{"formula": "Cl-transfer step from adsorbed SiCl₃CH₃ to the Cu(111) surface, SiCl₃CH₃* → SiCl₂CH₃* + Cl*", "xc": "rev-vdW-DF2", "remark": "this method missed its lab check", "forward barrier E_a,fwd, referenced to the adsorbed reactant [eV]": 0.85, "E_a,app (from the gas-phase reactant) [eV]": 0.44}
{"formula": "SiCl₃CH₂CHCH₂* → CH₂CHCH₂* + SiCl₃* over Ni-terminated δ-Ni₂Si (100) (b < a < c)", "xc": "RPBE//rev-vdW-DF2", "forward barrier E_a,fwd, referenced to the adsorbed reactant [eV]": 1.58, "E_a,app (from the gas-phase reactant) [eV]": 1.18}
{"formula": "H-transfer step from adsorbed CH₃C(CH₂)NH₂ to the Co(0001) surface, CH₃C(CH₂)NH₂* → CH₃C(CH)NH₂* + H*", "xc": "optB88-vdW//rev-vdW-DF2", "remark": "the same calculation in rev-vdW-DF2 missed its lab check", "forward barrier E_a,fwd, referenced to the adsorbed reactant [eV]": 0.45, "E_a,app (from the gas-phase reactant) [eV]": -0.97}
{"formula": "Cl-transfer step from adsorbed AlCl₃ to the Mo(111) surface, AlCl₃* → AlCl₂* + Cl*", "xc": "r2SCAN+rVV10//rev-vdW-DF2", "remark": "the same calculation in rev-vdW-DF2 missed its lab check; it probably has a faster way to split", "forward barrier E_a,fwd, referenced to the adsorbed reactant [eV]": 0.29, "E_a,app (from the gas-phase reactant) [eV]": -4.06}
{"formula": "surface dissociation of adsorbed N₂ to 2 adsorbed N atoms on the silicon-terminated (111) facet of CoSi₂", "xc": "optB88-vdW//rev-vdW-DF2", "remark": "the same calculation in rev-vdW-DF2 missed its lab check; the surface itself rearranges; a much lower path may exist", "forward barrier E_a,fwd, referenced to the adsorbed reactant [eV]": 2.13, "E_a,app (from the gas-phase reactant) [eV]": 2.00}
{"formula": "loss of the CF₃C(O)CC(CF₃)O ligand from Ru(CF₃C(O)CC(CF₃)O)* to the Ru(0001) surface, leaving Ru*", "xc": "rev-vdW-DF2", "remark": "this method missed its lab check; the saddle has no imaginary mode on a rigid slab", "forward barrier E_a,fwd, referenced to the adsorbed reactant [eV]": 0.59}
{"formula": "SiH₂CH₃* → SiHCH₃* + H* on C49 TiSi₂(021) (Si-terminated, a < c < b setting)", "xc": "optB88-vdW//rev-vdW-DF2", "remark": "the same calculation in rev-vdW-DF2 missed its lab check", "forward barrier E_a,fwd, referenced to the adsorbed reactant [eV]": 0.47}
{"formula": "reaction Ni(tmeda)* → Ni* + tmeda* on Si-terminated NiSi2(111)", "case": "tmeda: tetramethylethylenediamine", "xc": "r2SCAN+rVV10//rev-vdW-DF2", "remark": "the same calculation in rev-vdW-DF2 missed its lab check", "forward barrier E_a,fwd, referenced to the adsorbed reactant [eV]": 0.50}